r2SCAN ΔSCF on r2SCAN+rVV10 geometries gives a C atom (bonded to 3 H and O) of intact adsorbed SiMe3(OMe) on bare CoSi2(111), ending in a Si-Co-Si trilayer (coverage 0.91 per nm²) (remark: not checked against measurements) a core-level C 1s binding-energy shift (relative to C bonded to 3 H and O in gaseous SiMe3(OMe), after adding the adsorbate-free surface's work function) of -0.48 eV, an initial-state part of the C 1s shift (relative to C bonded to 3 H and O in gaseous SiMe3(OMe), after adding the adsorbate-free surface's work function) of 1.87 eV and a final-state (screening) part of the C 1s shift (relative to C bonded to 3 H and O in gaseous SiMe3(OMe), after adding the adsorbate-free surface's work function) of -2.35 eV.
RPBE ΔSCF on r2SCAN+rVV10 geometries gives a C atom (bonded to H and 2 C, and to Mo of the surface; C-C 1.44 to 1.47 Å, C-surface Mo 2.15 Å) of intact adsorbed thiophene on clean Mo(110) surface (surface coverage 0.89 nm⁻²) (remark: not checked against measurements; at best metastable, as a reacted form is lower) a core-level C 1s binding-energy shift (relative to C bonded to H and 2 C in gaseous thiophene, after adding the adsorbate-free surface's work function) of -1.85 eV.
r2SCAN ΔSCF on r2SCAN+rVV10 geometries gives a C atom (bonded to O and Mo; one of 5 alike) of intact adsorbed Mo(CO)6 on clean (1̄11)-oriented monoclinic HfO₂ surface (surface coverage 0.76 nm⁻²) (remark: not checked against measurements) a core-level C 1s binding-energy shift (relative to C bonded to O and Mo in gaseous hexacarbonylmolybdenum) of -1.46 eV, an initial-state part of the C 1s shift (relative to C bonded to O and Mo in gaseous hexacarbonylmolybdenum) of -0.49 eV and a final-state (screening) part of the C 1s shift (relative to C bonded to O and Mo in gaseous hexacarbonylmolybdenum) of -0.97 eV.
r2SCAN ΔSCF gives N_C-Si_C in C (carbon) (space group Fd3̄m, #227) (charge -1, atom: C with 3 C at 1.52 to 1.53 Å and 1 Si at 1.81 Å, 1.8 Å from the defect) (remark: such values missed their lab check) a C 1s core-level shift relative to the perfect crystal of -2.23 eV, an initial-state term of ΔEB(C 1s) (defective minus perfect crystal) of -2.26 eV and a final-state term of the C 1s CLS (referenced to the defect-free bulk) of 0.03 eV.